With r2SCAN+rVV10, we obtain for a sheet of Ge2AlTaO6 [R3] (1 layer) a nearest-neighbor distance averaged over all atoms of 1.926 Å, a vertical height h between the lowest and highest atoms of 4.127 Å and a unit-cell parameter a of 4.952 Å.
Calculations on Y-site Hf in YSc$_2$ [P-3m1] (1 in 9) with DFT-PBEsol yield a ΔE$_{sub}$ of 0.15 eV.
With DFT-r2SCAN, we obtain for the (010) surface of ScBiS$_2$ [C2/c] (3.6 Å film) a WF of 5.09 eV.
With DFT-PBEsol, we obtain for Pb-site Bi in Pb$_2$TaRuO$_6$ [R-3] (1 in 6) a D(E) averaged from about 0.4 eV below to about 0.4 eV above E$_F$ of 0.355 states/eV per atom, a spin polarization near E$_F$ of -39.53 %, a net magnetic moment of the simulation cell (spin only) of 1.987 Bohr magnetons and a largest on-site spin moment of 0.481 Bohr magnetons.
With DFT-HSE06, we obtain for AgZn$_2$GaS$_2$Se$_2$ [Cm] an atomic volume of 22.5 Å^3/atom.
Calculations on Ga2SSeTe [#9] with mBJ yield an optical transition energy (median) of 5.783 eV.
Calculations on a film, in (100) orientation, of YMnSiN (about 7 Å thick (on the ordered crystal's own axes)) with HISS (remark: doubtful: this k-mesh is coarse for a metal) yield a WF of 3.77 eV.
Calculations on Si substituting for C (site 2 of 2) in Ti3MoC3 [Cmcm] (1 in 12) with DFT-HSE06 yield a D(E) averaged from about 0.4 eV below to about 0.4 eV above E$_F$ of 0.243 states/eV per atom.
With DFT-r2SCAN, we obtain for the (010) surface of ordered GaP$_{0.2}$As$_{0.6}$Sb$_{0.2}$ [Imm2] (6.1 Å film) an E$_{surf}$ of 0.73 J/m^2.
With DFT-PBEsol, we obtain for a (110) film of Ti2TaIr (about 9 Å thick, with Co for the outermost Ir) a computed bandgap of 0.00 eV.
With DFT-HSE06, we obtain for In$_3$GeO$_6$ [Cmc2$_1$] a D(E) averaged from about 0.4 eV below to about 0.4 eV above E$_F$ of 0.092 states/eV per atom.
Calculations on Se-site I in Hf$_5$Se$_4$ [I4/m] (1 in 12) with PET-OMat-S (machine-learned potential) yield a ΔE$_{sub}$ of 1.85 eV.
With DFT-r2SCAN, we obtain for Zn-site Sc in sanmartinite (ZnWO$_4$) (12.5% Sc) a unit-cell parameter a of 4.692 Å, a b-axis length of 5.724 Å, a lattice parameter c of 4.933 Å, a ⟨d⟩ from the doped site to its 6 NNs of 2.108 Å and a relative change in volume per atom of 0.772 %.
With r2SCAN+SOC, we obtain for the (110) surface of ordered InP$_{0.25}$As$_{0.75}$ [Pmn2$_1$] (8.3 Å film) an EA of 4.10 eV.
Calculations on Li5ReO6 [C2/m] with DFT-HSE06 yield a computed widest gap in the density of states around E$_F$ of 3.732 eV and a computed E$_{gap}$ (HOMO-LUMO) of 3.732 eV.
Calculations on a neutral Hf-on-P antisite defect in HfPd$_2$P$_2$ [P-3m1] (30-atom cell) with DFT-HSE06 yield a D(E) averaged from about 0.4 eV below to about 0.4 eV above E$_F$ of 0.390 states/eV per atom.
Calculations on the (010) surface of YAsS [Pnma] (7.5 Å film) with DFT-PBEsol yield an EA of 4.41 eV.
Calculations on NbZrTi$_2$As$_2$ [Cmcm] with DFT-PBEsol yield a K$_0$ of 161 GPa.
With DFT-PBEsol, we obtain for C-site B (site 1 of 4) in ordered Ge$_{2.75}$Si$_{0.25}$C [Pm] (1 in 8) (remark: doubtful) a ΔE$_{sub}$ of -1.25 eV.
With DFT-HSE06, we obtain for Sc$_3$Ir$_2$CoSn$_3$ [P-62m] a D(E) averaged from about 0.4 eV below to about 0.4 eV above E$_F$ of 0.248 states/eV per atom, a spin polarization near E$_F$ of -17.16 % and a largest on-site spin moment of 1.211 Bohr magnetons.
Calculations on the (001) surface of SrMgGe [Pnma] (12.7 Å film) with HISS yield a computed bandgap of 0.35 eV.
Calculations on ordered BeSiAs$_{1.5}$P$_{0.5}$ [C2] with DFT-HSE06 yield a computed bandgap of 1.58 eV.
Calculations on the (100) surface of NiAl$_2$ [Immm] (7.8 Å film) with DFT-r2SCAN (remark: doubtful: it includes the strain energy of another functional's geometry) yield an E$_{surf}$ of 1.61 J/m^2.
With DFT-r2SCAN, we obtain for the (10-10) surface of HCoO$_2$ [R-3m] (6.6 Å film) a computed bandgap of 0.00 eV.
With vdW-DF2, we obtain for the (11-20) surface of Mg2Pb2SnS5 [R3m] (3.9 Å film) an EA of 3.12 eV.
With r2SCAN+D3(BJ), we obtain for a sheet of VSn4Se10 [C2/m] (2 layers) (remark: doubtful: the cells may differ in a second way, such as a distortion that only some of them made, so their differences needn't come from the stated change) a largest on-site spin moment of 1.314 Bohr magnetons.
With DFT-PBEsol, we obtain for a neutral N vacancy defect (next to 2 Ge and 2 Sn) in ordered SnGe$_{1.5}$Si$_{0.5}$N$_4$ [Imm2] (28-atom cell, from the pure elements) an E$_{form}$ of 1.56 eV.
With DFT-r2SCAN, we obtain for a neutral Au vacancy in AuCu3 [P63/mmc] (24-atom cell) an average outward displacement of the defect's nearest neighbors of -0.059 Å and a maximum atomic displacement in the host lattice of 0.063 Å.
With DFT-PBEsol, we obtain for the (11-20) surface of ordered Hf$_{0.25}$Zr$_{0.75}$Sb$_{0.5}$P$_{0.5}$ [P3m1] (9.5 Å film) an E$_{surf}$ of 1.77 J/m^2.
Calculations on the (11-20) surface of Na$_2$CdSTe [P3m1] (4.6 Å film) with r2SCAN+SOC yield an ionization energy of 4.55 eV.
With r2SCAN+rVV10, we obtain for Co-site Bi in Co$_4$B$_6$O$_{13}$ [I-43m] (1 in 8) (remark: not the ground state; doubtful: the run may have ended in a false, metastable or unconverged electronic or spin state) a ΔE$_{sub}$ of 1.83 eV.
Calculations on Ba$_3$RuO$_5$ [Immm] with OFR2 yield a D(E) averaged from about 0.4 eV below to about 0.4 eV above E$_F$ of 0.364 states/eV per atom, a spin polarization near E$_F$ of -25.11 % and a largest on-site spin moment of 0.609 Bohr magnetons.